DFT results

- the transition state of the gas-phase silylation RuCp2 + SiH4 → Ru(SiH3)Cp + CpH, singlet path, step 2 of 2: ωB97X-D3(BJ) r(Ru–C) of the scissile bond 2.05 Å, Mayer bond order of the Ru–C bond broken in the reaction 1.67, r(H–Si) of the scissile bond 2.35 Å, Mayer bond order of the H–Si bond broken in the reaction 0.13, Ru–Si separation for the bond created by the reaction 2.36 Å, Mayer bond index of the Ru-Si bond that the reaction creates 0.83
- gaseous Ru(CNMe)⁺, quartet, cation of: (methyl isocyanide)ruthenium: ωB97X-D3(BJ) Ru–C distance (center to ligand) 1.991 Å
- the transition state of the gas-phase protolysis Ru(EtCp)(dmpd) + HCl → Ru(EtCp)Cl + Hdmpd, singlet path, step 1 of 2; Hdmpd: 2,4-dimethyl-1,3-pentadiene, dmpd: 2,4-dimethylpentadienyl: ωB97X-D3(BJ) r(Ru–C) of the scissile bond 2.12 Å, Mayer bond order of the Ru–C bond broken in the reaction 2.73, r(H–Cl) of the scissile bond 1.83 Å, Mayer bond order of the H–Cl bond broken in the reaction 0.38, Ru–Cl separation for the bond created by the reaction 3.51 Å, Mayer bond index of the Ru-Cl bond that the reaction creates 0.10
- transition state of the gas-phase protolysis Ru(CH3)Cp(CO)2 + HCl → RuCpCl(CO)2 + CH4, elementary reaction 1 of 2 in the spin-singlet route: ωB97X-D3(BJ) r(Ru–C) of the scissile bond 2.30 Å, Mayer bond order of the Ru–C bond broken in the reaction 0.60, r(H–Cl) of the scissile bond 1.77 Å, Mayer bond order of the H–Cl bond broken in the reaction 0.42, Ru–Cl separation for the bond created by the reaction 3.36 Å, Mayer bond index of the Ru-Cl bond that the reaction creates 0.11
- transition state of the gas-phase ligand exchange Ru(C2H5)Cp(CO)2 + SiCl4 → RuCpCl(CO)2 + SiCl3CH2CH3, reaction path with 2S+1 = 1: ωB97X-D3(BJ) Ru-C distance (breaking bond) 2.93 Å, order of the breaking ruthenium-carbon bond from Mayer analysis 0.14, Si-Cl distance (breaking bond) 2.53 Å, order of the breaking silicon-chlorine bond from Mayer analysis 0.53, d(Ru–Cl) of the forming bond 3.12 Å, Mayer bond index for the forming Ru-Cl bond 0.26
- gaseous Ru(CNMe), name: (methyl isocyanide)ruthenium: ωB97X-D3(BJ) Ru–C distance (center to ligand) 1.837 Å
- gaseous Ru(CO)⁻, doublet, anion of: carbonylruthenium: ωB97X-D3(BJ) distance between Ru and C 1.744 Å
- the transition state of the gas-phase silylation Ru(MeCp)2 + SiH4 → Ru(MeCp)(SiH3) + MeCpH, singlet path, step 2 of 2; MeCpH: 1-methylcyclopentadiene: ωB97X-D3(BJ) r(Ru–C) of the scissile bond 2.05 Å, Mayer bond order of the Ru–C bond broken in the reaction 1.68, r(H–Si) of the scissile bond 2.37 Å, Mayer bond order of the H–Si bond broken in the reaction 0.13, Ru–Si separation for the bond created by the reaction 2.36 Å, Mayer bond index of the Ru-Si bond that the reaction creates 0.84